We ran DFT-PBEsol on Mo3Nb (R-3m, no. 166) and found that its calculated band-gap energy is 0.0 eV.